We ran r2SCAN+rVV10 on acetic acid adsorbed on amorphous SiO2 with 4.1 OH per nm² (coverage 0.69 per nm², intact) (remark: this method missed its lab check; one small patch, and a learned potential made the glass; the surface is metastable, as it has a lower form) and found that its adsorption energy E_ads (negative = exothermic) is -1.10 eV.